DFT results

Formula, Space group, System, Functional, Remark, Smallest direct energy gap from single-shot GW with r²SCAN orbitals and eigenvalues [eV], "Eg,dir − Eg (G0W0 on r2SCAN) [eV]", observed
orthorhombic Rb2LiTaO4, "C2221, orthorhombic", -, G₀W₀@r²SCAN, -, 6.52, 0.00, -
triclinic Li4BeO3, "P-1, triclinic", -, G₀W₀@r²SCAN, -, 8.58, 0.25, -
monoclinic NaLiMgSiTe4, "Pc, monoclinic", start: r²SCAN, G₀W₀@r²SCAN, -, 3.48, 0.09, -
monoclinic Ag2Au3Sc5O10, "C2/m, monoclinic", start: r²SCAN, G₀W₀@r²SCAN, -, 3.86, 0.36, -
rhombohedral LiYO2, "R-3m, rhombohedral", -, G₀W₀@r²SCAN, -, 7.44, 0.58, -
cubic rubidium aluminate (RbAlO2), "Fd-3m, cubic", -, G₀W₀@r²SCAN, -, 6.58, 0.00, -
tetragonal SrY2Ga2O7, "I4/mmm, tetragonal", start: r²SCAN, G₀W₀@r²SCAN, -, 3.89, 0.17, -
orthorhombic Pr2SiO4Te, -, start: r²SCAN, G₀W₀@r²SCAN, 4f levels left out, 3.69, 0.00, -
orthorhombic CdInAsTe, "Pmc21, orthorhombic", start: r²SCAN, G₀W₀@r²SCAN, -, 0.54, 0.00, -
trigonal Bi6Zn2Te4Se2S5, "P-3m1, trigonal", start: r²SCAN, G₀W₀@r²SCAN, -, 1.17, 0.00, -
GaAlGe2Se2, R3m, start: r²SCAN, G₀W₀@r²SCAN, -, 1.58, 0.03, -
monoclinic SrCa2GeS4, "Cm, monoclinic", start: r²SCAN, G₀W₀@r²SCAN, -, 2.32, 0.00, -
monoclinic SiPSe, "C2, monoclinic", start: r²SCAN, G₀W₀@r²SCAN, -, 3.22, 0.17, -
P2O5, P321, -, G₀W₀@r²SCAN, -, 8.21, 0.03, -
tetragonal Y2NbVO8, "I-4, tetragonal", -, G₀W₀@r²SCAN, -, 5.02, 0.00, -
wurtzite beryllium selenide, "P63mc, hexagonal", start: r²SCAN, G₀W₀@r²SCAN, -, 5.72, 0.89, "BeSe (zincblende, F-43m): smallest direct gap 5.5 eV (direct gap at zone centre)"
hexagonal Na2LiSb, "P63/mmc, hexagonal", start: r²SCAN, G₀W₀@r²SCAN, -, 1.87, 0.00, -
wurtzite-derived Mg2SbN3, -, start: r²SCAN, G₀W₀@r²SCAN, -, 3.16, 0.00, -
tetragonal ZnH4As2O8, "I-42d, tetragonal", -, G₀W₀@r²SCAN, -, 7.27, 0.04, -
Se8S, C2, start: r²SCAN, G₀W₀@r²SCAN, -, 1.95, 0.15, -
orthorhombic Cs2P2S6, "Immm, orthorhombic", start: r²SCAN, G₀W₀@r²SCAN, -, 4.15, 0.00, -
tetragonal ordered Sn0.25Ge0.5Si0.25, "I-42d, tetragonal", start: r²SCAN, G₀W₀@r²SCAN, -, 1.13, 0.11, -
orthorhombic ZnBeS2, "Pna21, orthorhombic", start: r²SCAN, G₀W₀@r²SCAN, -, 5.25, 0.00, -
TlDyS2, R-3m, start: r²SCAN, G₀W₀@r²SCAN, 4f levels left out, 3.70, 1.14, -
monoclinic Cs2RbGaO3, "C2/m, monoclinic", -, G₀W₀@r²SCAN, -, 4.95, 0.00, -
orthorhombic Na3Be2ZnP3, "Cmcm, orthorhombic", start: r²SCAN, G₀W₀@r²SCAN, -, 2.71, 0.15, -
orthorhombic KSc3S5, "Pnma, orthorhombic", start: r²SCAN, G₀W₀@r²SCAN, -, 2.66, 0.00, -
RbIrSe2, R-3m, start: r²SCAN, G₀W₀@r²SCAN, -, 2.00, 0.19, -
trigonal Pt3Se2S4, "P3m1, trigonal", start: r²SCAN, G₀W₀@r²SCAN, -, 1.17, 0.38, -
hexagonal trisodium arsenide (Na3As), "P63cm, hexagonal", start: r²SCAN, G₀W₀@r²SCAN, -, 1.18, 0.00, -
monoclinic scandium sesquitelluride (Sc2Te3), "C2/c, monoclinic", -, G₀W₀@r²SCAN, -, 1.26, 0.27, -
monoclinic LiHgGaS3, "Cc, monoclinic", start: r²SCAN, G₀W₀@r²SCAN, -, 3.17, 0.00, -